First-principles data

According to r2SCAN, the (100) surface plane of Y4N3 [No. 139] (4.9 Å thick layer) has an E_surf of 1.0 J/m². According to optB88-vdW, the (101) surface plane of Fe5Ir [No. 123] (10.7 Å thick layer) (remark: doubtful: it includes the strain energy of another functional's geometry) has an E_surf of 3.0 J/m². According to HSE06, the (101) surface plane of scheelite-type LiBiF4 (4.8 Å thick layer) has an E_surf of 0.4 J/m². At the r2SCAN level, the (100) surface plane of Y2HfRh2 [No. 127] (10.4 Å thick layer) shows an E_surf of 1.8 J/m². According to r2SCAN-L, the (110) surface of BeCdSe2 [Pmc21] (13.5 Å film) (remark: doubtful: it includes the strain energy of another functional's geometry) has an E_surf of 0.3 J/m². At the HISS level, the (100) surface plane of Ni3Ge [No. 139] (9.0 Å thick layer) (remark: doubtful: it includes the strain energy of another functional's geometry) shows an E_surf of 2.0 J/m². According to vdW-DF-cx, the (001) surface plane of AgS2 [No. 205] (6.1 Å thick layer) has an E_surf of 0.5 J/m². According to r2SCAN, the (010) surface plane of Ca5LaN4 [No. 12] (3.6 Å thick layer) has an E_surf of 0.8 J/m². According to SevenNet-l3i5 (machine-learned potential), the (100) surface of Na2AgAsS4 [I-4] (10.5 Å film) has an E_surf of 0.1 J/m². According to PBEsol, the (100) surface plane of Cu8P [No. 139] (11.3 Å thick layer) has an E_surf of 1.7 J/m². At the PBEsol level, the (010) surface plane of LuHOSe [No. 11] (5.8 Å thick layer) shows an E_surf of 0.8 J/m². At the HSE12s level, the (100) surface plane of ScZr2Au6 [No. 12] (8.6 Å thick layer) (remark: doubtful: it includes the strain energy of another functional's geometry) shows an E_surf of 1.8 J/m².